[ωB97M-V//ωB97X-D3(BJ)] gaseous NbH2, name: niobium dihydride (remark: not checked against measurements; not a one-electron transition, so may not be a spectrum's first strong band): vertical ionization energy = 7.53 eV
[r2SCAN-D4//ωB97X-D3(BJ)] gaseous C5F10O, name: perfluoro(3-methyl-2-butanone) (remark: this method's mean absolute error is over its lab check's limit): vertical ionization energy = 11.12 eV, adiabatic electron affinity = 1.70 eV
[ωB97M-V//ωB97X-D3(BJ)] gaseous SiEtCl, name: chloro(ethyl)silicon (remark: not checked against measurements): vertical ionization energy = 8.76 eV, adiabatic ionization energy = 8.37 eV, vertical electron affinity = 0.56 eV, anion vertical detachment energy = 0.95 eV
[B2GP-PLYP-D3(BJ)//ωB97X-D3(BJ)] gaseous SiH3(dmae), name: (2-dimethylaminoethoxy)silane (remark: not checked against measurements): vertical ionization energy = 8.75 eV, adiabatic ionization energy (the cation is rearranged) = 7.50 eV
[B2GP-PLYP-D3(BJ)//ωB97X-D3(BJ)] gaseous SiH2(NMe3), name: dihydrido(trimethylamine)silicon (remark: not checked against measurements): vertical ionization energy = 7.09 eV, adiabatic ionization energy = 6.44 eV
[ωB97M-V//ωB97X-D3(BJ)] gaseous AlCl(SH), name: chloro(sulfanyl)aluminium (remark: not checked against measurements): vertical ionization energy = 8.25 eV, adiabatic ionization energy = 7.37 eV, vertical electron affinity = 1.72 eV, adiabatic electron affinity = 2.22 eV, anion vertical detachment energy = 2.59 eV
[ωB97M-V//ωB97X-D3(BJ)] gaseous HfH2, name: hafnium dihydride (remark: not checked against measurements; spin-contaminated): vertical ionization energy = 7.31 eV, adiabatic ionization energy = 7.07 eV, vertical electron affinity = 0.43 eV, adiabatic electron affinity = 0.54 eV, anion vertical detachment energy = 0.63 eV
[PBE0-D3(BJ)//ωB97X-D3(BJ)] gaseous GeMe3(vinyl), name: trimethyl(vinyl)germane (remark: not checked against measurements): vertical ionization energy = 9.27 eV, adiabatic ionization energy = 8.76 eV
[ωB97M-V//ωB97X-D3(BJ)] gaseous GaMe2(O2CH), name: (formato)dimethylgallium (remark: not checked against measurements): vertical ionization energy = 10.17 eV, adiabatic ionization energy = 9.24 eV, adiabatic electron affinity (the anion is rearranged) = 0.00 eV, anion vertical detachment energy (the anion is rearranged) = 1.79 eV
[CCSD(T)//ωB97X-D3(BJ)] gaseous TeHEt, name: ethylhydridotellurium (remark: not checked against measurements): vertical ionization energy = 8.27 eV, adiabatic ionization energy = 8.24 eV, adiabatic electron affinity (the anion is in loosely held pieces) = 0.01 eV, anion vertical detachment energy (the anion is in loosely held pieces) = 2.12 eV
[B2GP-PLYP-D3(BJ)//ωB97X-D3(BJ)] gaseous ZnMe(GeH3), name: (germyl)(methyl)zinc (remark: not checked against measurements): vertical ionization energy = 9.04 eV, adiabatic ionization energy = 8.49 eV, adiabatic electron affinity = -0.03 eV, anion vertical detachment energy = 0.72 eV
[CCSD(T)//ωB97X-D3(BJ)] gaseous TeCl(NH2), name: amidochlorotellurium (remark: not checked against measurements): vertical ionization energy = 8.60 eV, adiabatic ionization energy = 8.39 eV, vertical electron affinity = 0.09 eV, adiabatic electron affinity = 1.45 eV, anion vertical detachment energy = 3.00 eV
[r2SCAN-D4//ωB97X-D3(BJ)] gaseous AlCl2(OEt), name: dichloro(ethoxo)aluminium (remark: not checked against measurements): vertical ionization energy = 10.29 eV, adiabatic ionization energy = 9.68 eV, adiabatic electron affinity = 1.04 eV, anion vertical detachment energy = 2.43 eV
[ωB97M-V//ωB97X-D3(BJ)] gaseous Te(tBu)F, name: (tert-butyl)fluorotellurium (remark: not checked against measurements): vertical ionization energy = 8.17 eV, adiabatic ionization energy = 8.08 eV, vertical electron affinity = 0.20 eV, adiabatic electron affinity = 1.01 eV, anion vertical detachment energy = 1.93 eV
[PBE0-D3(BJ)//ωB97X-D3(BJ)] gaseous Ni(OH), name: hydroxonickel (remark: not checked against measurements): vertical ionization energy = 8.41 eV, adiabatic ionization energy = 8.31 eV, vertical electron affinity = 1.05 eV
[B2GP-PLYP-D3(BJ)//ωB97X-D3(BJ)] gaseous LaCl3(NCMe), name: (acetonitrile)trichlorolanthanum (remark: not checked against measurements): vertical ionization energy = 10.26 eV, adiabatic ionization energy = 9.37 eV, vertical electron affinity = 0.33 eV, adiabatic electron affinity = 1.24 eV, anion vertical detachment energy = 2.70 eV
[CCSD(T)//ωB97X-D3(BJ)] gaseous ReCl3, name: rhenium trichloride (remark: not checked against measurements): vertical ionization energy = 8.87 eV, adiabatic ionization energy = 8.30 eV, vertical electron affinity = 2.51 eV
[ωB97M-V//ωB97X-D3(BJ)] gaseous SF3, name: sulfur trifluoride (remark: not checked against measurements): vertical ionization energy = 11.16 eV, vertical electron affinity = 2.13 eV, anion vertical detachment energy = 3.46 eV
[ωB97M-V//ωB97X-D3(BJ)] gaseous SiS, name: silicon monosulfide: vertical ionization energy = 10.47 eV, adiabatic ionization energy = 10.20 eV
[r2SCAN-D4//ωB97X-D3(BJ)] gaseous WH2Cl2, name: dichlorodihydridotungsten (remark: not checked against measurements): vertical ionization energy = 8.38 eV, adiabatic ionization energy = 8.11 eV, vertical electron affinity = 1.34 eV, adiabatic electron affinity = 1.67 eV, anion vertical detachment energy = 2.11 eV
[ωB97M-V//ωB97X-D3(BJ)] gaseous GaCl2(NEt2), name: dichloro(diethylamido)gallium: vertical ionization energy = 8.59 eV
[r2SCAN-D4//ωB97X-D3(BJ)] gaseous Si2Br6, name: hexabromodisilane (remark: this method's mean absolute error is over its lab check's limit): vertical ionization energy = 9.43 eV
[B2GP-PLYP-D3(BJ)//ωB97X-D3(BJ)] gaseous WCl5, name: tungsten pentachloride (remark: not checked against measurements): vertical ionization energy = 8.47 eV, adiabatic ionization energy = 8.41 eV, vertical electron affinity = 3.02 eV, adiabatic electron affinity = 3.27 eV, anion vertical detachment energy = 3.46 eV
[r2SCAN-D4//ωB97X-D3(BJ)] gaseous Ru(MeCp), name: (methylcyclopentadienyl)ruthenium: vertical ionization energy = 5.60 eV
[PBE0-D3(BJ)//ωB97X-D3(BJ)] gaseous Cu(hfac)(vtms), name: (hexafluoroacetylacetonato)(vinyltrimethylsilane)copper (remark: not checked against measurements; the double hybrid and the other functionals disagree): vertical ionization energy = 8.67 eV, adiabatic ionization energy = 8.11 eV
[r2SCAN-D4//ωB97X-D3(BJ)] gaseous V(vinyl)Cl3, name: trichloro(vinyl)vanadium (remark: not checked against measurements): vertical ionization energy = 8.34 eV, adiabatic ionization energy (the cation is rearranged) = 8.75 eV, vertical electron affinity = 2.62 eV, adiabatic electron affinity = 3.06 eV, anion vertical detachment energy = 3.38 eV
[ωB97M-V//ωB97X-D3(BJ)] gaseous Mn(MeCp)(CO), name: carbonyl(methylcyclopentadienyl)manganese (remark: not checked against measurements): vertical ionization energy = 6.46 eV
[ωB97M-V//ωB97X-D3(BJ)] gaseous ZnEt(vinyl), name: ethyl(vinyl)zinc (remark: not checked against measurements): vertical ionization energy = 9.11 eV, adiabatic ionization energy = 8.53 eV
[B2GP-PLYP-D3(BJ)//ωB97X-D3(BJ)] gaseous PH2(CF3), name: (trifluoromethyl)phosphine: vertical ionization energy = 11.03 eV
[B2GP-PLYP-D3(BJ)//ωB97X-D3(BJ)] gaseous NiCl(NH2), name: amidochloronickel (remark: not checked against measurements): vertical ionization energy = 9.75 eV, vertical electron affinity = 2.53 eV, adiabatic electron affinity = 2.57 eV, anion vertical detachment energy = 2.62 eV
[ωB97M-V//ωB97X-D3(BJ)] gaseous Ir(CO)(N2), name: carbonyl(dinitrogen)iridium (remark: not checked against measurements): vertical ionization energy = 8.22 eV, adiabatic ionization energy = 8.13 eV
[B2GP-PLYP-D3(BJ)//ωB97X-D3(BJ)] gaseous imidazole: vertical ionization energy = 9.03 eV, adiabatic ionization energy = 8.74 eV